Simulation summary

Within hybrid DFT (HSE06), trigonal YGaN2 (P3121) is found to have a V/N of 13.7 Å³ per atom.
a trigonal ordered Hf0.5Ti1.5BiP(11-20) slab (P3m1) (7.3 Å film) was studied in hybrid DFT (HSE06), where its work function equals 4.22 eV.
WIr8 (I4/mmm) was studied in hybrid DFT (HSE06), where its electronic DOS in a window of about ±0.2 eV centered on the Fermi energy equals 0.542 states/eV per atom.
A freestanding sheet of triclinic ScPS4 (P-1) (1 layer) was studied in rVV10, where its ionization potential equals 6.60 eV.
Au(Ti) in corundum-type Ti2O3 (3.57% Au) was studied in DFT (r2SCAN), where its lattice parameter a equals 5.106 angstrom, its cell length c equals 13.82 angstrom, its doped-site bond distance d_avg, averaged over the 6 nearest neighbours equals 2.476 angstrom and its ΔV/V (per-atom volumes) equals 0.818 %.
tetragonal Cs4Ga2H8ClF (I4/mmm) was studied in DD-r2SCANH, where its calculated E_gap equals 3.17 eV.
Nb4VMn5 (P4/mmm) was studied in r2SCAN+rVV10, where its electronic DOS in a window of about ±0.2 eV centered on the Fermi energy equals 0.282 states/eV per atom.
A vanadium dopant on an iron site in tetragonal FePt3 (P4/mmm) (1 in 8) was studied in PET-OMat-S (machine-learned potential), where its energy of substitution equals -1.04 eV.
Pd substituting for Rh (site 2 of 2) in RhSi2 (C2/m) (1 in 12) was studied in DFT (r2SCAN) (remark: doubtful), where its electronic DOS in a window of about ±0.4 eV centered on the Fermi energy equals 0.222 states/eV per atom.
Pb4SeTe3 (P-1) was studied in DFT (r2SCAN), where its lattice parameter a equals 4.559 angstrom, its unit-cell parameter b equals 7.886 angstrom and its cell length c equals 7.892 angstrom.
Within r2SCAN+rVV10, a tetragonal Sr3PbTe4(110) slab (P4/mmm) (13.1 Å film) is found to have a CBM depth below vacuum of 2.79 eV.
Within DFT-LDA, Pt(Cu) in orthorhombic Pd5CuIn2 (Pbam) (1 in 4) (remark: doubtful: it includes the strain energy of another functional's geometry) is found to have an energy of substitution of 0.12 eV.